First-principles data

Task: estimate the GGA-PBEsol result for Se_{P} (site 2 of 2) in Sc₈P₃S₄ in C2/m, no. 12 (1 in 6).
Answer: energy of substitution -0.15 eV

Q: What does PET-MAD-S 1.6 (machine-learned potential) give for a Zr₂BTe(112̄0) slab in P6₃/mmc, no. 194 (9.0 Å film)?
A: The specific surface energy is 1.87 J/m2.

Q: What does rVV10 give for V_{Si} (q = 0) in TaSiTe in P4/nmm, no. 129 (24-atom cell)?
A: The density of states within about 0.4 eV of the Fermi energy is 0.535 states/eV per atom.

Q: What does HSE give for an IrAl₆Si₂(101̄0) slab in P6̄2m, no. 189 (17.3 Å film)?
A: The density of states within about 0.2 eV of the Fermi energy is 0.165 states/eV per atom.

Q: What does r²SCAN give for V_{Mn} (q = 0) (9-fold site) in Ca₂Mn₂O₂SSe in P1, no. 1 (32-atom cell)?
A: The computed largest gap near EF is 1.113 eV and the computed energy gap between occupied and unoccupied states is 0.198 eV.

Q: What does r2SCAN+SOC give for a Nb₂RuAl₃(101̄0) slab in P6₃/mmc, no. 194 (4.5 Å film) (remark: doubtful: it includes the strain energy of another functional's geometry)?
A: The specific surface energy is 1.97 J/m2.

Task: estimate the r2SCAN+rVV10 result for Fe substituting for Co (next to 4 Co and 8 Ni) in WCo3Ni4 in I4/mmm (1 in 12).
Answer: density of states within about 0.4 eV of the Fermi energy 0.777 states/eV per atom, spin polarization near EF -41.40 %, total spin moment ms of the cell 27.42 μ_B and highest spin moment of any atom 3.186 μ_B

Q: What does GGA-PBEsol give for La₂YLuO₆ in P2₁/c, no. 14?
A: The bulk modulus B is 149 GPa.

Task: estimate the r²SCAN result for a K₂PdS₂(100) slab in Immm, no. 71 (7.2 Å film).
Answer: specific surface energy 0.86 J/m2

Q: What does rigid-ion Morse (force field) give for Ca₂SiGeO₆ in Fm3̄m, no. 225?
A: The bulk modulus B is 224 GPa.

Q: What does rSCAN give for an arsenopyrite-type rhodium diphosphide(100) slab in P2₁/c, no. 14 (5.3 Å film)?
A: The work function is 5.17 eV.

Task: estimate the WC result for Ca₂MgCu₄ in I4/mcm, no. 140 (remark: doubtful: it includes the strain energy of another functional's geometry).
Answer: formation enthalpy -0.02 eV per atom

Q: What does GGA-PBEsol give for Pd_{Rh} (4-fold site) in YRh₆Si₄ in P6̄m2, no. 187 (1 in 18)?
A: The energy of substitution is 0.11 eV.

Q: What does HSE give for a Co₂PtSi₂(100) slab in P4/mbm, no. 127 (16.5 Å film) (remark: doubtful: it includes the strain energy of another functional's geometry)?
A: The specific surface energy is 2.18 J/m2.

Q: What does HISS+SOC give for a film, in (112̄0) orientation, of YScAu₂Ga₂ (about 9 Å thick, with Ag for the outermost Au)?
A: The computed band gap Eg is 0.00 eV.

Task: estimate the GGA-PBEsol result for a Mo₆Ag(010) slab in Fmmm, no. 69 (6.6 Å film).
Answer: density of states within about 0.2 eV of the Fermi energy 0.974 states/eV per atom